r2SCAN+D3(BJ) predicts that Al substituting for Sn in SnC7 (P-43m) (1 in 4) has a ΔE_sub of -4.54 eV. DFT (LDA) predicts that a P_O center in rock salt strontium monoxide (site fraction 1/16) has a ΔE_sub of 7.14 eV. DFT (r2SCAN) predicts that a C_N center (next to 6 In) in ScInAlN3 (scandium indium aluminum nitride) (P-3m1, #164) (site fraction 1/24) has a ΔE_sub of 3.16 eV. DFT (PBEsol) gives Cr substituting for Mn in MnAu (Pm-3m) (1 in 16) (remark: not the ground state) a ΔE_sub of 1.42 eV. DFT (r2SCAN) gives a Pb_Zr center in ZrSe (zirconium selenide) (P6_3/mmc, #194) (site fraction 1/18) (remark: doubtful: it includes the strain energy of another functional's geometry) a ΔE_sub of 3.31 eV. PET-OMAD-S (machine-learned potential) predicts that Zn substituting for Al in theta-Al2Cu (I4/mcm) (1 in 16) has a ΔE_sub of 0.30 eV. DFT (PBEsol) gives Si substituting for Al in ScAlN2 (C2/m) (under +1% of biaxial strain in the (001) plane ({311} on the underlying cubic axes), 1 in 8) a ΔE_sub of 1.78 eV. DFT (PBEsol) gives an Al_Y center (site 3 of 3) in Y3Sc4N7 (yttrium scandium nitride) (R3m, #160) (site fraction 1/9) (remark: doubtful: it relaxed to a cell whose proportions differ from the given one's by over 8%) a ΔE_sub of 2.25 eV. DFT (PBEsol) gives a F_N center (site 2 of 4) in Ti8N5 (titanium nitride) (P-4m2, #115) (site fraction 1/10) a ΔE_sub of 0.81 eV. DFT (LDA) gives O substituting for N (site 8 of 8) in Si5GeN8 (Cc) (1 in 16) (remark: doubtful: it includes the strain energy of another functional's geometry) a ΔE_sub of 0.91 eV. DFT (LDA) predicts that I substituting for Se (site 3 of 3) in Mo2SSe3 (P3m1) (1 in 12) (remark: doubtful: it includes the strain energy of another functional's geometry) has a ΔE_sub of 1.28 eV. MACE-MPA-0 (machine-learned potential) predicts that a Se_N center in Ga4P3N (P-43m, #215) (site fraction 1/4) has a ΔE_sub of -1.82 eV. AM05 gives a Ti_Nb center in HfNbC2 (hafnium niobium carbide) (R-3m, #166) (site fraction 1/7) (remark: doubtful: it includes the strain energy of another functional's geometry) a ΔE_sub of -0.52 eV. PET-MAD-S 1.6 (machine-learned potential) predicts that a Cl_Se center (next to 4 Hg) in Hg3Zn3S4Se2 (P3m1, #156) (site fraction 1/6) has a ΔE_sub of -0.62 eV. MACE-MPA-0 (machine-learned potential) gives a Br_I center in a sheet of YCI (site fraction 1/8) a ΔE_sub of -0.69 eV. SevenNet-l3i5 (machine-learned potential) predicts that a Sb_Si center (next to 4 Sn) in Sn2GeSi (P3m1, #156) (site fraction 1/8) has a ΔE_sub of 0.07 eV. DFT (LDA) gives Bi substituting for Cd in CdZn3S3Se (R3m) (1 in 4) (remark: doubtful: it includes the strain energy of another functional's geometry) a ΔE_sub of 2.65 eV. PET-MAD-S 1.6 (machine-learned potential) predicts that Bi substituting for Sr in SrGaGeH (P3m1) (1 in 9) has a ΔE_sub of 4.29 eV. r2SCAN+rVV10 gives a Ge_Ga center (site 1 of 3) in In2Ga3AlAs6 (indium gallium aluminum arsenide) (Pm, #6) (site fraction 1/6) (remark: doubtful: it includes the strain energy of another functional's geometry) a ΔE_sub of 1.49 eV. PBE+D3(BJ) predicts that a Cl_Se center in MoSeTe (P-6m2, #187) (site fraction 1/8) (remark: doubtful) has a ΔE_sub of 0.74 eV. PBEsol+D3 predicts that a Pb_Bi center in Bi2Sb2SeTe5 (P-1, #2) (site fraction 1/6) (remark: doubtful: it includes the strain energy of another functional's geometry) has a ΔE_sub of 0.01 eV. DFT (PBEsol) predicts that As substituting for Sb in α-Cs3Sb2Cl9 (P321) (1 in 4) has a ΔE_sub of 0.62 eV. DFT (LDA) predicts that a Hg_In center in In3ScAl2N6 (indium scandium aluminum nitride) (P31m, #157) (site fraction 1/9) (remark: doubtful: it includes the strain energy of another functional's geometry) has a ΔE_sub of 3.30 eV. DFT (LDA) predicts that Si substituting for P (next to 3 Ga and 1 In) in In2Ga2P3As (R3m) (1 in 12) (remark: doubtful: it includes the strain energy of another functional's geometry) has a ΔE_sub of 1.37 eV. DFT (PBEsol) gives a Pb_Re center in Ti2ReB2 (titanium rhenium boride) (P4/mbm, #127) (site fraction 1/6) (remark: doubtful) a ΔE_sub of 3.08 eV. DFT (PBE) gives a Sb_Te center (5-fold site) in Cu5ZnS4Te2 (P3m1, #156) (site fraction 1/6) a ΔE_sub of 0.29 eV. DFT (r2SCAN) gives a Mn_Ni center in L12 NiPt3 (site fraction 1/8) (remark: doubtful) a ΔE_sub of -1.78 eV. vdW-DF-C09 predicts that a Ta_W center in WMoS2Se2 (P3m1, #156) (site fraction 1/4) (remark: doubtful: it includes the strain energy of another functional's geometry) has a ΔE_sub of -0.81 eV. DFT (r2SCAN) predicts that a Sn_Al center in CoAgAl2 intermetallic (P4/mmm, #123) (site fraction 1/16) has a ΔE_sub of 1.50 eV. DFT (r2SCAN) gives a P_As center in xenotime-type lutetium orthoarsenate (site fraction 1/8) a ΔE_sub of -3.99 eV. PET-OMat-S (machine-learned potential) predicts that a Pd_Au center in B2 MgAu (Pm-3m, #221) (site fraction 1/16) has a ΔE_sub of -0.25 eV. PBE+D3(BJ) gives a Te_Se center in HfSn2S5Se (P3m1, #156) (site fraction 1/4) a ΔE_sub of 0.77 eV.